C (Fd-3m), O on C's site next to a vacancy of C, charge +1, spin 1/2, about Cs symmetry, nucleus: C with 4 C at 1.54 to 1.56 Å, 2.43 Å from the atom with the most spin, mean of 2 alike
functional: r2SCAN on HSE06 geometries
remark: may be spin-contaminated; in a test radical the isotropic part was over 25% off the all-electron value
isotropic ¹³C hyperfine coupling constant: 31.7 MHz
b(¹³C) (where A∥ = a + 2b): 4.75 MHz

4H-silicon carbide (P6₃mc, no. 186), pair made of Ga incorporated on the Si sublattice and a C-on-Si antisite, 4H polytype, charge 0, spin 1/2, on the hexagonal site of Si and the quasi-cubic site of Si, about Cs symmetry, nucleus: C with 1 C at 1.59 Å, 2 Si at 1.93 Å and 1 Ga at 2.20 Å, with the most spin
functional: r2SCAN on HSE06 geometries
remark: in a test radical the isotropic part was over 25% off the all-electron value
isotropic ¹³C hyperfine coupling constant: 68.5 MHz
b(¹³C) (where A∥ = a + 2b): 36.3 MHz